Calculated properties

Within ωB97M-V/SMD//B3LYP-D4, the aqueous oxidation of the Si-Sb bond of SiH2(OH)-SbH2 (a cluster model of antimony-doped silicon) by H2O2 with F⁻ (stepwise oxidation mechanism, with 3 additional explicit waters, etchant as a preformed complex at 1 M) (remark: this method missed its lab check) is found to have a Gibbs energy barrier at 25 °C (largest rise from the reactants or any minimum reached first) of 68.6 kJ/mol and a log10 of the Eyring rate per bond in s⁻¹ (25 °C, 1 mol/L of preassociated etchant) of 0.8.

A Ti substitutional on Hf neighboring a Zr substitutional on Hf in ferroelectric orthorhombic HfO2 (charge -1, spin 1/2, about C1 symmetry, nucleus: Ti with 7 O at 2.03 to 2.39 Å, part of the defect and with the most spin) was studied in DD-PBE0 on HSE06 geometries (remark: transition-metal guests' couplings missed their lab check; much of the isotropic part may be the PAW potential's error; the electron may be partly the host's own; the orbital term is left out, and may be large), where its isotropic ⁴⁷Ti hyperfine coupling a equals 43.1 MHz.

The reaction Ga(CH3)2* → GaCH3* + CH3* (decomposition of an adsorbed fragment; the group's CH3 moves to a surface In atom that is bonded to its site, and its Ga atom bonds to a surface As atom that is two bonds from its site) at two bonded surface atoms (In-CH3 and As-Ga(CH3)2) on otherwise clean InAs(110) (1.57 nm² cell) was studied in RPBE//r2SCAN+rVV10 (remark: r2SCAN+rVV10 missed its lab check on barriers), where its activation barrier equals 0.82 eV and its reverse barrier equals 0.35 eV.

Within HSE06 ΔSCF, a Si atom (bonded to 4 Si at 2.35 Å; 2.7 Å from the defect's centre; 7.1 Å into the Si from the Si/SiO2 interface at the channel's lower face) at interstitial H (charge -1; 7.4 Å into the Si from the Si/SiO2 interface at the channel's lower face) in a stack of ZrO2/SiO2/Si(001) (remark: atoms' shifts narrowly missed their lab check; one small model of the interface; the frozen core made Si's shifts 12% too large in test molecules) is found to have a core-level Si 2p binding-energy shift (relative to the mean line inside the Si without the defect) of -0.45 eV.

Within HSE06 ΔSCF on r2SCAN geometries, an Al substitutional on Si neighboring interstitial H in 4H-SiC (4H polytype, charge 0, on the Si site with 4 C at 1.88 to 1.89 Å, atom: C with 3 Si at 1.85 to 1.87 Å and 1 Al at 1.90 Å, 1.9 Å from the defect) (remark: such values missed their lab check) is found to have a core-level C 1s binding-energy shift (relative to the same site in the perfect crystal) of -0.51 eV and a core-level C 1s binding-energy shift (relative to the mean over C's sites in the perfect crystal) of -0.54 eV.

Within harmonic transition-state theory on RPBE//rev-vdW-DF2, the reaction SiH2I2* → SiHI2* + H* on Si-terminated MnP-type RhSi(011) (axes b < a < c) precovered with 10.1 F per nm² (periodic surface cell of 1.58 square nanometres) (remark: the surface itself rearranges; the layer rearranges into a lower form than its reference; the layer has a lower arrangement that the search missed; the barrier may be too high, as the path starts above the reactants' lowest state; counts from the reactant's rearranged layer; the top may be too high, as its layer is in a higher form than the reactant's; may include a further rebuilding of the surface) is found to have a log10 of the forward rate constant in s⁻¹ (200 °C) of -14.8, a log10 of the forward rate constant in s⁻¹ (300 °C) of -10.1 and a log10 of the forward rate constant in s⁻¹ (400 °C) of -6.7.

Within HSE06, a Ga substitutional on Mg in MgO (charge 0, spin 1/2, about Oh symmetry, nucleus: O with 6 Mg at 2.10 to 2.11 Å, 4.71 Å from the atom with the most spin, mean of 24 alike) (remark: this charge is never the stable one) is found to have a principal ¹⁷O hyperfine value (smallest in size) of -5.02 MHz, a principal ¹⁷O hyperfine value (middle in size) of -5.06 MHz, a principal ¹⁷O hyperfine value (largest in size) of -5.67 MHz and a core-polarization part of the isotropic ¹⁷O hyperfine coupling of -0.01 MHz.

Within r2SCAN+rVV10, the band of the wag of NH2 bonded to Hf (mixed with the bend of NH bonded to Hf and Si; one mode per cell) at the reacting site after the step N-H* + N-Hf(NH2)3* → (N)2Hf(NH2)2* + NH3 (earlier: HfCl4 binds at N-H and loses Cl as HCl, then NH3 replaces the grafted group's Cl with NH2, releasing HCl (three times)) on NH2/NH-terminated β-Si3N4(0001) (6.0 NH2 nm⁻², 6.0 NH nm⁻²) (slab model with a cell area of 1.5 nm²) (remark: the product may have lower forms; less sure, as it couples to atoms that were held) is found to have a share of the named motion in the band of 63 %.

Within HSE06 on r2SCAN geometries, an O atom (of a hydroxyl; neighbours Zn at 2.05 Å (which has 4 O), Zn at 2.13 Å (4 O), In at 2.29 Å (6 O); H at 0.967 Å; 0.97 Å from the defect) at interstitial H (charge -1; as a hydroxyl; nearest metals Zn at 2.5 Å, Zn at 2.6 Å, In at 2.8 Å, Ga at 3.0 Å and In at 3.2 Å) in a-In–Ga–Zn–O with cation ratio In:Ga:Zn = 2:1:3 (remark: such values missed their lab check; a learned potential made the glass; it may ionize in a larger cell; metals trap two of the electrons, and in HSE06 such forms are almost never as stable as charge +1; includes a lasting rearrangement of the glass) is found to have a quadrupole coupling C_Q of ¹⁷O of -6.61 MHz and a field-gradient asymmetry η of 0.28.

An H atom (neighbours In at 1.80 Å (which has 4 O), In at 2.33 Å (5 O); nearest O at 2.49 and 2.53 Å) at an O vacancy holding one H (charge 0; as H on metal; the missing O was bonded to 1 In and 2 Ga; nearest metals Ga at 1.7 Å, In at 1.9 Å, Ga at 2.3 Å, Ga at 3.3 Å and In at 3.4 Å) in amorphous In-Ga oxide (In:Ga = 1:5) was studied in HSE06 on r2SCAN geometries (remark: not checked against measurements; a learned potential made the glass; this form is never the stable one in HSE06), where its isotropic ¹H hyperfine coupling equals 261 MHz, its principal ¹H hyperfine value (smallest in size) equals 258 MHz, its principal ¹H hyperfine value (middle in size) equals 259 MHz and its principal ¹H hyperfine value (largest in size) equals 266 MHz.

Within r2SCAN+rVV10, the etch step (*Ge)(*GeF)2GeF + HF(g) → (*GeF)2GeF2 + *GeH (HF breaking the Ge-Ge back bond) on Ge(110) with a single fluorine atom chemisorbed on each first-layer germanium atom (lateral cell size: 1.36 nm²) (remark: so low a frequency is only rough) is found to have a lower bound on the transition state's imaginary frequency of 64 cm-1.

Within a mean-field microkinetic model on rev-vdW-DF2 (worse than guessing on published processes), thermal ALD of Ru on Ru(0001) from Ru(dmbd)(CO)3, then H2O (doses: 10 Pa for 2 s then 100 Pa for 10 s, with 5 s purges, dmbd: 2,3-dimethylbutadiene) (remark: this model missed its lab check; the model has no sink for the precursor's carbon, so any that stays limits growth; self-limited growth) is found to have a net Ru growth per cycle (300 °C) of 3.4 atoms/nm² and a net Ru growth per cycle (400 °C) of 4.0 atoms/nm².

Within transition-state theory on r2SCAN+rVV10, the reaction Si-O + HCl → Si-Cl + H-O of one molecule with one Si-O bond in Si40O70 model of amorphous SiOₓ with x = 1.75 (for one representative 1.63 Å Si–O bond, attacked Si coordinated by 4 O, leaving O by 2 Si, Si–O–Si angle 137°) (remark: not checked against measurements; the glass is a bond-switching model; rough, as the saddle's unstable mode wasn't resolved; no tunnelling or back reaction) is found to have a log10 of the prefactor in s⁻¹ (including the zero-point term, 25 °C) of 11.3, a log10 of the rate constant in s⁻¹ (once the molecule is beside the bond, 400 °C) of -1.4, a log10 of the rate per bond in s⁻¹ (in equilibrium with the gas at 1 bar, 400 °C) of -6.5, a log10 of the prefactor in s⁻¹ (including the zero-point term, 400 °C) of 11.4, a log10 of the rate constant in s⁻¹ (once the molecule is beside the bond, 900 °C) of 4.1 and a log10 of the rate per bond in s⁻¹ (in equilibrium with the gas at 1 bar, 900 °C) of -1.6.

Os migration by the vacancy mechanism in TiSi2 in Cmcm (on Ti's site, paired with a vacancy of Ti, axes a < c < b) was studied in PBEsol on r2SCAN geometries (remark: not checked against measurements), where its solute-vacancy binding energy (positive if they attract) equals 0.20 eV.

Within r2SCAN+rVV10, the reaction Zn-O + HCl → Zn-Cl + H-O of one molecule with one Zn-O bond in Zn2SiO4 in the amorphous state (one 2.04 Å bond, chosen for its low-lying saddle point, between the attacked Zn (bonded to 5 O) and the leaving O (bonded to 1 Si and 2 Zn, at 104° and 125° to the bond)) (remark: this method missed its lab check on reaction energies; a learned potential made the glass; other bonds change too; the search is unsure in glasses with a metal; the molecule falls apart with no barrier; includes a settling of the glass itself) is found to have a reaction energy (from the free gas and the empty glass, negative if favourable) of -1.76 eV.

Within r²SCAN, a Zn atom (with a share of the trapped electrons; neighbours O at 1.88 and 2.01 Å; nearest metal Ga at 2.34 Å; 1.53 Å from the defect) at an O vacancy (charge 0; the missing O was bonded to 2 Ga and 1 Zn; nearest metals Zn at 1.5 Å, Ga at 1.9 Å, Ga at 2.4 Å, Ga at 2.9 Å and Zn at 3.2 Å) in amorphous Ga-Zn oxide (Ga:Zn = 1:2) (remark: not checked against measurements; a learned potential made the glass; includes a lasting rearrangement of the glass; with the core hole its sign may differ) is found to have an initial-state Zn 1s binding-energy shift (relative to its element's mean in the defect-free film) of 0.84 eV and an initial-state Zn 1s binding-energy shift (relative to the same atom without the defect) of 0.64 eV.

α-PbO2-type TiO2 with 4 Zn and 8 Sb both substituting for Ti per 12 formula units (lowest-energy configuration found, zero stress) was studied in HSE06 on r2SCAN+rVV10 geometries (remark: the same calculation in r2SCAN+rVV10 missed its lab check; these methods wrongly put other TiO2 phases below rutile; the α-PbO2-type cell's phonons weren't tested), where its energy relative to the rutile phase equals 172.7 meV per formula unit.

Within RPBE ΔSCF on r2SCAN+rVV10 geometries, a surface Si atom (bonded to 3 Co and 3 Si, and to F of the adsorbate; 0.1 Å below the adsorbate-free surface's top heavy atom) beside intact adsorbed MoF6 on clean Si-Co-Si trilayer-terminated CoSi2(111) (areal coverage of 0.91 per square nanometer) (remark: its lab check passed, but had no case like this; partly dissociated, with a bond stretched by over 18%; at best metastable, as a reacted form is lower) is found to have a core-level Si 2p3/2 binding energy (from the Fermi level, calibrated to one measured line) of 100.06 eV and a core-level Si 2p3/2 binding-energy shift (relative to the substrate's own line) of 0.56 eV.

Interstitial B in C in Fd-3m (net spin 0 μB at charge -1 and 1 μB at charge -2, in a metastable form at charge -1) was studied in HISS (remark: the same atoms are lower as another defect; a lower electronic state was found; such barriers missed their lab check, and real ones can be far lower), where its classical capture barrier from the configuration-coordinate curves (electron capture at charge -1) equals 0.08 eV and its Marcus capture barrier (electron capture at charge -1) equals 0.14 eV.

the transition state of the gas-phase ligand metathesis of WO2Cl2 with AlH(CH3)2 yielding WH(O)2Cl and Al(CH3)2Cl (step 2 of 2 along the singlet reaction coordinate) was studied in ωB97X-D3(BJ), where its magnitude of the imaginary frequency equals 182 cm-1 and its total Hirshfeld charge on the first reactant's atoms equals -0.14 e.

Within r2SCAN+rVV10, an adsorbed Zn5 cluster on the basal plane of monolayer 1T-HfS2 (prior to any reaction with the substrate) (remark: this method missed its lab check) is found to have an energy of the heaped or upright form less the flat-lying form of 0.30 eV.

free-standing TiO2 in the rutile structure (P42/mnm, (110) slab, thickness = 6 cation layers) ((2×1) surface supercell, unpassivated, 2 Y_Ti + 1 V_O per 38 Å², dopants in the central layers) was studied in one-shot HSE06 on r2SCAN+rVV10 orbitals and geometries (remark: not checked against measurements; the k-mesh can miss a band edge), where its ionisation energy (face with the higher vacuum level) equals 8.50 eV and its ionisation energy (face with the lower vacuum level) equals 7.85 eV.

Within r²SCAN, an O atom (bonded to 1 In and 2 Ga; to 2 In and 1 Ga without the defect; 3.95 Å from the defect) at an O vacancy (charge 0; the missing O was bonded to 4 In; nearest metals In at 1.7 Å, In at 1.9 Å, In at 2.3 Å, In at 2.4 Å and Ga at 3.5 Å) in amorphous In-Ga-O with In:Ga = 2:1 (remark: not checked against measurements; a learned potential made the glass; it may ionize in a larger cell; with the core hole its sign may differ) is found to have an initial-state O 1s binding-energy shift (relative to its element's mean in the defect-free film) of -0.26 eV and an initial-state O 1s binding-energy shift (relative to the same atom without the defect) of 0.01 eV.

Within r2SCAN ΔSCF on r2SCAN+rVV10 geometries, a C atom (in C5HCuF6O2; bonded to O and 2 C; one of 2 alike) of the adsorbed product of the step O-H* + Cu(hfac)2 → O-Cu(hfac)* + Hhfac on (101) face of alpha-cristobalite SiO2 carrying 4.9 hydroxyls per square nanometre as single silanols (areal coverage of 0.61 per square nanometer) (remark: not checked against measurements; the product may have lower forms) is found to have an initial-state part of the C 1s shift (relative to C bonded to 4 H in gaseous CH4) of 5.08 eV.

Within HSE06 on r2SCAN geometries, Ge (Fd-3m) with O on 3.12% of the Ge sites (1.4×10²¹ cm⁻³) (periodic array of neutral dopants, at the undoped r2SCAN lattice, site symmetry mm2, no spin-orbit coupling, conduction band edge taken at L) (remark: not checked against measurements; the host is distorted throughout the cell; another form is close in energy, and other methods may prefer it; its carriers are neither clearly free nor bound; the valence band edge is ill-defined) is found to have a shift on doping of the fourth-lowest level into which the valence band edge splits of 0.879 eV and a spectral weight of the fourth-lowest level into which the valence band edge splits of 17 %.

Within r²SCAN, interstitial oxygen near the interface between Al2O3 and Si(001) (0.6 Å into the Si from interface 2, the lower (001) face of Si against Al2O3, bonded to 2 Si at charge 0, bonded to 2 Al at charge -2, Fermi level at the VBM of Si, against O2 molecules) (remark: one site in one model; its depth differs with its charge; not checked against measurements) is found to have a formation energy (charge -1) of -2.02 eV.

cubic AlCo in Pm-3m, No. 221 ([001] shear on (110) at fixed hydrostatic p = 4 GPa, other σij relaxed, σ and ε taken with respect to the unsheared state at p) was studied in r²SCAN (remark: run without spin, though a magnetic state lies lower at the highest stress), where its volume change (at 21% shear strain) equals 3.0 %, its volume change (at 24.5% shear strain) equals 3.9 %, its volume change (at 28% shear strain) equals 4.8 %, its volume change (at 31.5% shear strain) equals 5.9 % and its volume change (at 35% shear strain) equals 6.8 %.

Within HSE06 on r2SCAN geometries, an O atom (bonded to 3 In and 1 Ga; 3.93 Å from the defect) at an O vacancy with one H 4.0 Å away (charge -1; as H on metal; the missing O was bonded to 2 In and 2 Zn; the metals nearest to the vacant site are Ga at 1.6 Å, In at 1.6 Å, Zn at 2.1 Å, Ga at 3.2 Å and Zn at 3.4 Å) in a-In–Ga–Zn–O with cation ratio In:Ga:Zn = 3:1:1 (remark: such values missed their lab check; a learned potential made the glass; it may ionize in a larger cell; metals trap two of the electrons, and in HSE06 such forms are almost never as stable as charge +1) is found to have a quadrupole coupling C_Q of ¹⁷O of 1.76 MHz.

Within optB88-vdW//rev-vdW-DF2, SiH2Cl2 on δ-Ni2Si(100) in the b < a < c setting, Ni-terminated, precovered with Si (13.4 nm⁻²) (periodic surface cell of 1.05 square nanometres) (remark: the same calculation in rev-vdW-DF2 missed its lab check on clean surfaces; it may split as it lands; it binds differently on the clean surface) is found to have a change in adsorption energy from the clean surface (positive if weaker) of 1.21 eV.

Ti at the coincidence interface between Ru(0001) and bilayer graphene (one solute in every 0.82 nm², 13:16 surface cells coincident, 13.9° twist, graphene lattice strained by -1% and -1%) was studied in rev-vdW-DF2 (remark: the same calculation in r2SCAN missed its lab check; an idealized interface, with no sites tried inside the graphene), where its Rice-Wang change in the work of separation per solute atom (negative if embrittling) (solute on the Ru fracture surface) equals 0.51 eV.

polar orthorhombic (Pca21) HfO2 with La on 6.25% of the cation sites and P on 6.25% of the cation sites (stress-free, one quasi-random Hf28La2P2O64 cell) was studied in r2SCAN+rVV10 (remark: the polar phase is strongly distorted), where its effective coordination number of La equals 6.7, its mean bond length of La equals 2.392 Å, its effective coordination number of Hf equals 6.3, its mean bond length of Hf equals 2.118 Å, its effective coordination number of P equals 4.0 and its mean bond length of P equals 1.553 Å.

Within HSE06 ΔSCF on r2SCAN geometries, an O atom (neighbours In at 2.11 Å (which has 5 O), Ga at 2.14 Å (5 O), In at 2.18 Å (6 O), In at 2.19 Å (5 O)) in amorphous In-Ga-O with In:Ga = 1:2 (no defects, quench #5) (remark: not checked against measurements; a learned potential made the glass) is found to have a core-level O 1s binding-energy shift (relative to its element's mean in the defect-free film) of 0.05 eV.